Na4HgBr4 (I4/m) was studied in r2SCAN+rVV10, where its electron density of states mass equals 1.3 m_e, its effective density of conduction states at 300 K equals 3.7e+19 per cm³, its distance to the next conduction band equals 0.75 eV, its hole mass equals 5.0 m_e, its hole density of states mass equals 5.2 m_e and its effective density of valence states at 300 K equals 2.9e+20 per cm³.
C7H13NO2S2 (P21) was studied in r2SCAN+rVV10, where its electron density of states mass equals 7.0 m_e, its effective density of conduction states at 300 K equals 4.7e+20 per cm³, its distance to the next conduction band equals 0.00 eV, its hole mass equals 4.2 m_e, its hole density of states mass equals 5.6 m_e and its effective density of valence states at 300 K equals 3.4e+20 per cm³.
Within r2SCAN, Mg$_{3}$(BO$_{3}$)$_{2}$ (#167) is found to have an electron density of states mass of 0.46 m_e, an effective density of conduction states at 300 K of 7.9e+18 per cm³, a distance to the next conduction band of 1.91 eV, a hole mass of 1.5 m_e, a hole density of states mass of 3.1 m_e and an effective density of valence states at 300 K of 1.4e+20 per cm³.
La$_{10}$MgTi$_{7}$O$_{30}$ (#143) was studied in r2SCAN, where its electron density of states mass equals 8.5 m_e, its effective density of conduction states at 300 K equals 6.3e+20 per cm³, its distance to the next conduction band equals 0.00 eV, its hole mass equals 4.2 m_e, its hole density of states mass equals 6.6 m_e and its effective density of valence states at 300 K equals 4.3e+20 per cm³.
C$_{5}$H$_{3}$Ag$_{2}$N$_{2}$O$_{5}$V (#2) was studied in r2SCAN+rVV10, where its electron density of states mass equals 6.0 m_e, its effective density of conduction states at 300 K equals 3.7e+20 per cm³, its distance to the next conduction band equals 0.05 eV, its hole mass equals 26 m_e, its hole density of states mass equals 9.6 m_e and its effective density of valence states at 300 K equals 7.5e+20 per cm³.
Within r2SCAN, SrIr$_{2}$P$_{2}$ (#154) is found to have an electron density of states mass of 3.8 m_e, an effective density of conduction states at 300 K of 1.8e+20 per cm³, a distance to the next conduction band of 0.22 eV, a hole mass of 0.60 m_e, a hole density of states mass of 2.0 m_e and an effective density of valence states at 300 K of 7.2e+19 per cm³.
Within r2SCAN+U, CaFeP$_{2}$O$_{7}$ (#2) is found to have an electron density of states mass of 5.6 m_e, an effective density of conduction states at 300 K of 3.3e+20 per cm³, a distance to the next conduction band of its spin of 0.00 eV, a hole density of states mass of 37 m_e, an effective density of valence states at 300 K of 5.6e+21 per cm³ and a distance to the next valence band of its spin of 0.00 eV.
Within r2SCAN+rVV10, LiPbBiCl$_{6}$ (#163) is found to have an electron density of states mass of 2.2 m_e, an effective density of conduction states at 300 K of 8.3e+19 per cm³, a distance to the next conduction band of 0.00 eV, a hole mass of 0.85 m_e, a hole density of states mass of 0.81 m_e and an effective density of valence states at 300 K of 1.8e+19 per cm³.